Calculated properties

Within PBEsol on HSE06 geometries, substitutional Si on the Hf site paired with substitutional W on the Hf site in monoclinic HfO2 (P21/c) (charge -2, spin 1, about C1 symmetry, nucleus: O with 3 Hf at 2.07 to 2.12 Å, 3.84 Å from the atom with the most spin) (remark: may be spin-contaminated) is found to have a Fermi contact hyperfine coupling a_iso of ¹⁷O of 19.9 MHz, a ¹⁷O dipolar hyperfine coupling T (A∥ = a_iso + 2T) of 2.23 MHz, an e²qQ/h for ¹⁷O of 0.74 MHz and a ∫(ρ↑ − ρ↓) dV over the atom's Voronoi cell of -0.048 electrons.

Within r2SCAN on HSE06 geometries, substitutional Os on the Zr site in monoclinic ZrO2 (charge +3, spin 1/2, about C1 symmetry, nucleus: O with 1 Os at 1.94 Å and 3 Zr at 2.28 to 2.49 Å, 1.94 Å from the atom with the most spin) (remark: in a test radical the isotropic part was over 25% off the all-electron value) is found to have a Fermi contact hyperfine coupling a_iso of ¹⁷O of -11.1 MHz and a ¹⁷O dipolar hyperfine coupling T (A∥ = a_iso + 2T) of -15.5 MHz.